{"formula": "(101) surface of α-cristobalite SiO₂ with 4.9 Q³ silanols/nm²", "case": "band of the Si-O stretch of O bonded to Hf and Si (mixed with the Hf-O stretch of O bonded to Hf and Si; one mode per cell) at the reacting site before the step O-HfI3* + H2O → O-HfI2(OH)* + HI (earlier: HfI4 binds at O-H and loses I as HI), 1.6 nm² cell", "xc": "PBEsol", "remark": "not checked against measurements; rough, from few k-points", "infrared intensity (per cell, summed over both in-plane directions) [km/mol]": 270}